| Compound | Space group | System | Functional | Mean strain normal to the load axis [%] |
|---|---|---|---|---|
| Al5P4Sb | R3m | +1.5% uniaxial strain along [0001] | HSE06 | -0.288 |
| Hf3Ta2WN6 | P3m1 | +1.5% uniaxial strain along [11-20] | r²SCAN | -0.384 |
| In3 Te4 | R-3m, no. 166 | -0.8% uniaxial strain along [1-100] | r²SCAN+D3(BJ) | 0.248 |
| γ-TiAl | P4/mmm | +1.5% uniaxial strain along [110] | r²SCAN | -0.438 |
| Al1 Co8 Nb2 Ta1 | R3m, no. 160 | +1% uniaxial strain along [0001] | PBEsol | -0.269 |
| Ni7 W1 | P-6m2, no. 187 | +1.5% uniaxial strain along [1-100] | r²SCAN | -0.459 |
| B1 Ni2 Rh4 Ti2 | I4/mmm, no. 139 | -1% uniaxial strain along [110] | r²SCAN | 0.360 |
| Sc2Cu2Ga | P4/mbm | +2.4% uniaxial strain along [110] | r²SCAN | -0.770 |